Computed values

compound; symmetry; functional; calculated band gap E_g [eV]
Co3RuGa4; Pmmm; DFT-r2SCAN; 0.00